Task: estimate the r2SCAN+rVV10 on rev-vdW-DF2 geometries result for an ordered monolayer of the phosphonic acid C11H25O3P (R-PO(OH)2 → RPO3H* + ½ H2, R = undecyl) on unmodified cobalt (0001) (Γ = 3.81 molecules nm⁻², 1/cell) (remark: not checked against measurements; uncertain by about 0.2 μB).
Answer: change in the ferromagnetic slab's spin moment on coating 0.4 μB per molecule